DFT results

(21-31) twin boundary in hcp Ru with H solute, 1 solute atom per 0.93 nm²; r2SCAN (remark: this method missed its lab check); solute binding energy at the most stable site relative to an interstitial site in bulk Ru, negative if bound: -0.42 eV